r2SCAN shifted to the HSE06 gap predicts that BiRh₂Hf₂Sb (space group Pm) has a refractive index at 589 nm for light polarized along a of 4.70, an index of refraction along b at a wavelength of 589 nm of 4.71 and a refractive index along c* at a wavelength of 589 nm of 4.73.

r2SCAN predicts that Np₂CoKS₄ (space group Cmcm) has a calculated band gap Eg of 0.5 eV.